Computed values

Q: What does MACE-MPA-0+D3(BJ) (machine-learned potential) give for SiBr2Cl in C2/m (at 1 GPa)?
A: The softest optical mode frequency at q = 0 (negative if unstable) is 28.05 cm^-1.

Q: What does GGA-PBEsol give for IrPt$_{3}$ in Pmmm?
A: The density of states within about 0.2 eV of the Fermi energy is 1.567 states/eV per atom, the mean Fermi velocity ⟨v$_{F}$⟩ is 3.215 10⁵ m/s, the intraband plasma frequency ω$_{p}$ (isotropic average) is 6.849 eV and the ρ$_{0λ}$ averaged over transport directions is 4.683 10⁻¹⁶ Ω m².